aluminum oxyiodide [Pmmn]; HSE06; calculated band gap: 3.12 eV
Rb2Th2O5 [C2/m]; GGA-PBE; static dielectric constant: 15.8
SrSn4Ta4O15 [P-3m1]; r²SCAN; formation energy from the elements: -2.52 eV/atom
CaHSeI [P6_3mc]; r2SCAN+rVV10; calculated band gap: 3.85 eV
CaYPd4Au2 [I4/mmm], wavelength: 633, thickness: 10; GGA-PBEsol; smallest principal value of ħω_p: 4.22 eV; spectral reflectance at 633 nm: 57 %; −ε1/ε2 at 633 nm: 0.00; color coordinate L*: 79; a* (redness/greenness): 3; b* color value (+ yellow, − blue): 0.00
Be2ZnP2 [P-3m1]; r²SCAN; minimum over directions of the r2SCAN phonon-limited resistivity ρ at room temperature: 67.54 μΩ-cm; resistivity anisotropy ρ_max/ρ_min (r2SCAN): 1.22; r2SCAN electron-phonon resistivity at 77 K in the Ziman approximation: 8.83 μΩ-cm; phonon-limited temperature coefficient of resistivity α (300 K): 0.41 % per K; Drude relaxation time at room temperature (r2SCAN): 11.1 fs; ħω_p (r²SCAN): 2.48 eV
tellurium dioxide [P2_1/c], temperature: 300, bands: hse06, carriers: holes, doping: 19; AMSET (r2SCAN's bands fitted to HSE06's, with spin-orbit coupling); Seebeck coefficient calculated with AMSET at room temperature and a hole concentration of 10¹⁹ cm⁻³: 281 μV K⁻¹; (S²σ)_max for hole doping (AMSET, T = 300 K): 6.7 μW/(cm K²); peak p-type ZT at room temperature with an assumed lattice thermal conductivity: 0.14
AgAlSnSe4 [I-4]; r²SCAN; formation energy from the elements: -0.60 eV/atom
MgPtAl2 [Cmcm]; r²SCAN; mass density: 6.61 g/cm^3; E_compound − E_competing phases: -8 meV per atom; cohesive energy per atom: 4.41 eV/atom; D(EF): 0.32 per eV per atom
NaPb2Br5 [I4/mcm]; r2SCAN+rVV10; mass density: 5.85 g/cm^3; E_compound − E_competing phases: 50 meV per atom; cohesive energy per atom: 3.03 eV/atom
KWO2N [Pmc2_1]; HSE06; calculated lowest direct bandgap: 2.59 eV
lithium metasilicate [Cmc2_1]; r²SCAN; high-frequency relative permittivity: 2.57